We ran r²SCAN on FeNi6Cu [P4/mmm] and found that its net moment is 0.86 μB/atom.

When La2Pd4Pt2Ga [C2/m] is calculated with r²SCAN, the lattice constant a is 9.860 Å, the lattice constant b is 5.747 Å, the lattice constant c is 6.249 Å, the density is 11.25 g/cm³, the mean distance to the nearest neighbour is 2.634 Å and the β of the conventional cell is 104.2 °.

When Ni3Ag2In [C2] (at 20 GPa) is calculated with HSE06, the density of states within about 0.2 eV of the Fermi level is 0.351 states/eV per atom.

When La3Ru2Ge3 [C2/m] (+2% biaxial strain in the (010) plane) is calculated with r2SCAN+D3(BJ), the density of states within about 0.2 eV of the Fermi level is 0.474 states/eV per atom, the energy relative to the unstrained cell is 7.785 meV/atom and the mean in-plane stress, positive in tension is 2.566 GPa.

We ran MACE-MPA-0+D3(BJ) (machine-learned potential) on NpO2F2 [R-3m] and found that its lowest optical phonon at the zone centre (negative if imaginary) is 126.1 cm⁻¹.

When Tl2Cu2STe [Amm2] is calculated with r²SCAN, the volume is 27.9 Å³/atom.

When Rn [Fm-3m] (started as fcc) is calculated with r2SCAN+D3(BJ), the bulk modulus is 3 GPa.

We ran PBEsol on LaAu4Zn3 [P4/mmm] and found that its bulk modulus is 95 GPa.